crystal; case; theory; remark; result
α-quartz SiO2; Al_Si center, charge -1, atom: Si with 4 O at 1.58 to 1.64 Å, 3.1 Å from the defect; HSE06 ΔSCF on r2SCAN geometries; "such values missed their lab check; the frozen core may make Si's shifts 10 to 20% too large"; core-level Si 2p binding-energy shift (relative to the perfect crystal) -1.36 eV
Mo adatom at a close-packed step on Mo(110) with W at alternate step-edge sites; -; transition-state theory on RPBE with r2SCAN+rVV10's prefactor; "the same calculation in r2SCAN+rVV10 missed its lab check on barriers; the added element's arrangement is assumed"; "rate per path of descending the step by a hop (25 °C) 2.2e-14 s⁻¹; rate per path of descending the step by a hop (100 °C) 3.7e-09 s⁻¹; rate per path of descending the step by a hop (250 °C) 0.0034 s⁻¹; rate per path of descending the step by a hop (400 °C) 6.7 s⁻¹"
cubic ZnSe; Ni_i center; r2SCAN with HSE06 band edges; "a lower state may be missing; less sure for a partly filled d or f shell; the host's gap may be too narrow"; "transition level above valence band (+2/+1) 0.39 eV; transition level below conduction band (+2/+1) 2.03 eV; transition level above valence band (+1/0) 1.36 eV; transition level below conduction band (+1/0) 1.06 eV"
an extra K atom in amorphous La2Si2O7; charge +1, mean over cells; r²SCAN; a learned potential made the glass; "Bader charge of K (at the transition state of migration) 0.83 e; net spin moment (at the transition state of migration) 0 μB; distance from K to its nearest atom (at the transition state of migration) 2.44 Å; strain energy of the glass (at the transition state of migration) 2.49 eV"
first transition state in the aqueous cleavage of the Si-O bond of Si(OH)3-OSn(OH)3 (a cluster model of a silicate of Sn) by water (helped by H3PO4); "3 further explicit waters, etchant at 1 mol/L, associative path; at this point: Si-O forms"; B3LYP-D4/C-PCM; -; "Si-O distance (bond to the leaving group) 1.632 Å; magnitude of the imaginary frequency 97 cm-1; Si-O distance (forming bond) 2.212 Å; angle between the forming bond and the bond to the leaving group 83 degrees"
CaTiO3 in the perovskite structure with 1 H_i and 1 Ti-site Ga per 8 f.u.; lowest arrangement found, stress-free, space group P1, pseudocubic axes a ≤ b ≤ c, single domain at 0 K and fixed strain; r2SCAN+rVV10 with PBEsol's Born charges and ε∞; "this method missed its lab check; the cell is polar, so this may be a frozen ferroelectric's response; r2SCAN+rVV10 overestimates undoped CaTiO3's permittivity"; "mean static permittivity 149; static permittivity along a 93.0; static permittivity along b 144; static permittivity along c 208"
V_O defect in amorphous In-Zn oxide, In/Zn = 1/1; 162-atom sample no. 3, Fermi level at the conduction band minimum, against ½O2; r²SCAN; "a learned potential made the glass; not checked against measurements"; lowest formation energy plus long-range migration barrier (charge +2) 2.07 eV
Cl in place of one Si atom 3.1 Å below the Si-terminated PtSi(011) surface; axes b < a < c; rev-vdW-DF2; this method missed its lab check on pure metals; "substitution energy (Cl taken from gaseous HCl minus ½ H2, Si returned to solid Si) 3.14 eV; segregation energy (from the like site 5.1 Å deep, negative if this site is favored) 0.13 eV"
the reaction Ta(NH)Br2* + H* → Ta(NH)Br* + HBr* on N-terminated ε-TaN(10-11); -; r2SCAN+rVV10//rev-vdW-DF2; this method puts whole depositions too far uphill; reaction energy (each species adsorbed separately) 2.76 eV
homogeneous gas reaction in which Ga(CH3)3 and SiH2Cl2 swap ligands to yield Ga(CH3)2Cl and SiH2ClCH3; -; r2SCAN-D4//ωB97X-D3(BJ); not checked against measurements; reaction enthalpy at 298 K -66.6 kJ/mol
antipolar o-HfO2 (Pbca) with 3.12% Sr cation substitution compensated by 1.56% vacancies on the O sublattice; clamped to the polar phase's (111) plane at -3% biaxial strain, in its own lowest orientation, one quasi-random Hf31SrO63 cell; r2SCAN+rVV10; -; "volume per cation site 32.11 Å³; mean in-plane stress (positive if tensile) -12.1 GPa"
amorphous 2:1:2 indium-gallium-zinc oxide; "O atom (bonded to 1 In and 3 Zn; 3.25 Å from the defect) at interstitial H (charge -1; as a hydroxyl; nearest metals Ga at 2.4 Å, Zn at 2.4 Å, Zn at 2.6 Å, Zn at 2.7 Å and Zn at 2.9 Å)"; LAK on r2SCAN geometries; "such values missed their lab check; a learned potential made the glass; metals trap two of the electrons, and in HSE06 such forms are almost never as stable as charge +1; includes a lasting rearrangement of the glass"; quadrupole coupling C_Q of ¹⁷O 3.91 MHz
amorphous 4:2:3 indium-gallium-zinc oxide; "In atom (neighbours O at 2.05, 2.06, 2.16, 2.25, 2.37 and 2.51 Å; nearest metal Zn at 3.24 Å; 2.63 Å from the defect) at interstitial H (charge +1; as a hydroxyl; nearest metals Ga at 2.5 Å, In at 2.5 Å, In at 2.6 Å, Ga at 2.7 Å and In at 2.8 Å)"; HSE06 on r2SCAN geometries; "such values missed their lab check, which had only other elements; a learned potential made the glass"; "quadrupole coupling C_Q of ¹¹⁵In -366 MHz; field-gradient asymmetry η 0.71"
hafnon (HfSiO4); V_O–V_O complex, in its lowest form at each charge; HSE06; "the supercell may bias an open shell's anisotropy; not checked against measurements"; "change in formation energy at a hydrostatic volume change of -1.5% (charge +1, Fermi level at the valence band top) -72 meV; change in formation energy at a hydrostatic volume change of +1.5% (charge +1, Fermi level at the valence band top) 56 meV; change in formation energy at -2% biaxial strain in the (001) plane (charge +1, Fermi level at the valence band top) -36 meV; change in formation energy at +2% biaxial strain in the (001) plane (charge +1, Fermi level at the valence band top) -55 meV; change in formation energy at -1% strain under uniaxial stress along [100] in the most favourable orientation (charge +1, Fermi level at the valence band top) -30 meV; change in formation energy at +1% strain under uniaxial stress along [100] in the most favourable orientation (charge +1, Fermi level at the valence band top) -46 meV"
reaction 2/3 Ru3(CO)12(g) + 9 SiH2Cl2(g) → Ru2Si3(s) + 6 SiHCl3(g) + 8 CO(g) + 6 H2(g); -; rev-vdW-DF2; this method missed its lab check, putting depositions too far uphill; "electronic reaction energy 2.59 eV; reaction free energy with each gas at 1 bar (200 °C) -4.22 eV; reaction free energy with each gas at 1 bar (300 °C) -5.48 eV; reaction free energy with each gas at 1 bar (400 °C) -6.75 eV"
O vacancy near the interface of SiO2 on Si-strained Si0.75Ge0.25(001); 2.7 Å into the amorphous SiO2 from interface 1, at a site bonded to 2 Si, Fermi level at the VBM of Si0.75Ge0.25, against O2 molecules; HISS; "one site in one model; not converged with the cell's size; not checked against measurements"; formation energy (charge +2) 9.38 eV
reaction Ir(acac)(CO)2(g) + 9/2 CH3OH(g) → Ir(s) + 4 CH3CHO(g) + 7/2 HCHO(g) + H2O(g); acac: acetylacetonate; optB88-vdW//rev-vdW-DF2; this method missed its lab check, putting depositions too far uphill; "electronic reaction energy 3.38 eV; reaction free energy with each gas at 1 bar (200 °C) 0.54 eV; reaction free energy with each gas at 1 bar (300 °C) 0.07 eV; reaction free energy with each gas at 1 bar (400 °C) -0.41 eV"
c-Si; Sb_Si–C_i complex, charge 0, Cs symmetry; PBEsol at r2SCAN's lattice; -; mean distance from C to 3 Si neighbours (for the defect's C, 64-site cell, one k-point) 1.783 Å
SrBr⁺ + Br dissociation pathway of isolated SrBr2⁺; -; ωB97M-V//ωB97X-D3(BJ); not checked against measurements; dissociation energy at 0 K 1.09 eV
gas-phase dissociative electron attachment e⁻ + ZnMe(iPr) → Zn(iPr)⁻ + CH3; -; r2SCAN-D4//ωB97X-D3(BJ); not checked against measurements; thermochemical threshold energy at 0 K 2.07 eV
gas-phase dissociative ionization e⁻ + WO2H(OiPr) → WO2H⁺ + OiPr + 2 e⁻; -; r2SCAN-D4//ωB97X-D3(BJ); not checked against measurements; thermochemical threshold energy at 0 K 14.07 eV
freestanding (101)-oriented HfO2 thin film 8 cation layers thick, cut from the ferroelectric orthorhombic Pca2_1 phase; polar axis c, with 2 H2O taken up on each face and 1 × (H⁺ taken off on the positive face and H⁺ added on the negative face) per 36 Å² cell; one-shot HSE06 on r2SCAN+rVV10 orbitals and geometries; "this method missed its lab check; sensitive to the arrangement of H; the k-mesh can miss a band edge"; "ionisation energy (from the bulk band edge, polarization's positive face) 7.70 eV; ionisation energy (from the bulk band edge, polarization's negative face) 6.23 eV"
4H-SiC(0001) surface with one OH group bonded to each topmost Si; reaction O-H* + MoOCl4 → O-MoOCl3* + HCl, 0.98 nm² cell; r2SCAN+rVV10; "not checked against measurements; on the hexagonally stacked one of this polytype's two terraces"; "reaction energy (from the separated reactants to the adsorbed products) 0.42 eV; reaction energy (from the separated reactants to the separated products) 0.72 eV; reaction energy (from the separated reactants to the separated products, with the surface annealed) 0.24 eV; desorption energy of the gaseous product 0.30 eV"
HfO2:Zr (75 cat%) in the monoclinic P21/c phase; stress-free, one quasi-random Zr24Hf8O64 cell; PBEsol; not checked against measurements; energy relative to the polar Pca21 phase -54.5 meV per formula unit